Formula  Symmetry  Method  Remark  Net magnetic moment [μB per atom]
monoclinic In15HgO24  P2/c, No. 13  r2SCAN meta-GGA  the magnetic order is undecided  0.0
orthorhombic MnBa2O4  Pnma, No. 62  r2SCAN meta-GGA  -  0.0
triclinic ZnK4O3  P-1, No. 2  r2SCAN meta-GGA  -  0.0
triclinic Mo2ULi2O10  P-1, No. 2  r2SCAN meta-GGA  -  0.0